{"formula": "tungstenite (tungsten disulfide)", "sg": "P63/mmc", "xc": "LDA", "theoretical widest gap near the Fermi level [eV]": 0.917, "theoretical gap between filled and empty levels [eV]": 0.917, "experimental value": "band gap 1.3 eV (single crystal, p-type)"}